crystal & space group & method & remark & ΔH_mix relative to Ba₂TiZrO₆ (P4/mmm) and Sr₂TiZrO₆ (P4/mmm) [meV per atom] \\
\hline
BaSrTiZrO6 & Pmmm & PBE & doubtful: it includes the strain energy of another functional's geometry & 2.508 \\